Compound & Symmetry & System & Functional & Result & expt. \\
\hline
LiMnOs3 & C2/m & - & r²SCAN & crystallographic density Dx 14.36 g/cm^3; energy above the convex hull of competing phases 67 meV/atom; crystal binding energy relative to isolated atoms 5.81 eV per atom; DOS at EF 0.53 per eV per atom & - \\
InAlSnO4 & Pc & - & r2SCAN+rVV10 & crystallographic density Dx 6.03 g/cm^3; energy above the convex hull of competing phases 75 meV/atom; crystal binding energy relative to isolated atoms 5.27 eV per atom & - \\
Zn3VO5 & P2_1 & - & r2SCAN+U & crystallographic density Dx 4.62 g/cm^3; energy above the convex hull of competing phases 65 meV/atom & - \\
In2Sn3Si2 & P1 & no spin & r²SCAN & crystallographic density Dx 5.28 g/cm^3; crystal binding energy relative to isolated atoms 3.35 eV per atom; DOS at EF 0.192 per eV per atom & - \\
Cu2P2O7 & P-1 & - & r2SCAN+rVV10 & crystallographic density Dx 4.07 g/cm^3; crystal binding energy relative to isolated atoms 5.03 eV per atom & Cu2P2O7 (C2/c): density = 4.15 g/cm³ \\
Mn2Ge & Fm-3m & - & r²SCAN & crystallographic density Dx 5.70 g/cm^3; energy above the convex hull of competing phases 37 meV/atom; crystal binding energy relative to isolated atoms 3.59 eV per atom & - \\
Sr2YCoO5 & P2_1 & - & r2SCAN+U & crystallographic density Dx 5.27 g/cm^3; energy above the convex hull of competing phases 52 meV/atom & - \\
Nd2Zr3N3 & C2/m & - & r²SCAN & crystallographic density Dx 7.28 g/cm^3; energy above the convex hull of competing phases 65 meV/atom; DOS at EF 0.54 per eV per atom & - \\
Cu4AlP2 & Cm & - & r2SCAN+rVV10 & crystallographic density Dx 5.44 g/cm^3; energy above the convex hull of competing phases 218 meV/atom; crystal binding energy relative to isolated atoms 3.95 eV per atom; DOS at EF 0.17 per eV per atom & - \\
ZnBe2Te3 & Cc & - & r2SCAN+rVV10 & crystallographic density Dx 5.34 g/cm^3; energy above the convex hull of competing phases 9 meV/atom; crystal binding energy relative to isolated atoms 3.30 eV per atom & - \\
Ta2Ir5Si & P4/mmm & - & r²SCAN & crystallographic density Dx 19.05 g/cm^3; energy above the convex hull of competing phases 196 meV/atom; crystal binding energy relative to isolated atoms 7.61 eV per atom; DOS at EF 0.36 per eV per atom & - \\
YPt4In & C2/m & - & r²SCAN & crystallographic density Dx 14.46 g/cm^3; crystal binding energy relative to isolated atoms 5.70 eV per atom; DOS at EF 0.358 per eV per atom & - \\
Co2Ni3B2 & C2/c & - & r²SCAN & crystallographic density Dx 8.17 g/cm^3; crystal binding energy relative to isolated atoms 5.28 eV per atom; DOS at EF 0.541 per eV per atom & - \\
Fe3AlF12 & C2 & - & r2SCAN+U & crystallographic density Dx 2.66 g/cm^3; energy above the convex hull of competing phases 35 meV/atom & - \\
AuSn2SiAs3 & R3m & - & r2SCAN+rVV10 & crystallographic density Dx 6.30 g/cm^3; energy above the convex hull of competing phases 162 meV/atom; crystal binding energy relative to isolated atoms 3.49 eV per atom; DOS at EF 0.26 per eV per atom & - \\
Sc48AgZn7Ga8C16 & Fm-3m & - & r²SCAN & crystallographic density Dx 4.00 g/cm^3; crystal binding energy relative to isolated atoms 5.03 eV per atom; DOS at EF 0.707 per eV per atom & - \\